CNAS (Al₃Ca₃NbO₁₄Si₂) by GW (G0W0@r²SCAN) → computed max. energy gap near EF 6.576 eV, computed ε(lowest unoccupied) − ε(highest occupied) 6.576 eV
triclinic CsF₇HI (space group P1̄) by r2SCAN → computed max. energy gap near EF 5.393 eV, computed ε(lowest unoccupied) − ε(highest occupied) 5.393 eV
monoclinic ordered In₀.₂₅Al₀.₇₅P₀.₂₅As₀.₇₅ (space group Pm), neutral As monovacancy (site 1 of 6), 32-atom simulation cell by DD-RSH-CAM → computed max. energy gap near EF 0.781 eV, computed ε(lowest unoccupied) − ε(highest occupied) 0.000 eV
hexagonal CrSi₂ by N12-SX → computed max. energy gap near EF 1.446 eV, computed ε(lowest unoccupied) − ε(highest occupied) 1.446 eV [experimental value: band gap = 0.35 eV (C40, thermal gap, resistivity and Hall effect)]
CdZnS2 (space group P-4m2), neutral O interstitial, 32-atom cell by DD-RSH-CAM → computed max. energy gap near EF 2.949 eV, computed ε(lowest unoccupied) − ε(highest occupied) 2.949 eV
orthorhombic MgO₃V (space group Cmcm), Ge incorporated on the Mg sublattice, substituted fraction x = 1/8 by PBE0-1/3 → computed max. energy gap near EF 4.743 eV, computed ε(lowest unoccupied) − ε(highest occupied) 4.743 eV, total spin magnetic moment of the cell 8 μ_B, highest spin magnetic moment among all atomic sites 0.820 μ_B
trigonal Al₂As₃In (space group P3m1), neutral As monovacancy (site 3 of 6), 36-atom simulation cell by RS-DDH → computed max. energy gap near EF 0.212 eV, computed ε(lowest unoccupied) − ε(highest occupied) 0.000 eV, highest spin magnetic moment among all atomic sites 0.081 μ_B
orthorhombic Fe₂HfO₆Pb (space group Amm2) by TPSSh (remark: not the ground state) → computed max. energy gap near EF 1.440 eV, computed ε(lowest unoccupied) − ε(highest occupied) 1.440 eV, highest spin magnetic moment among all atomic sites 4.028 μ_B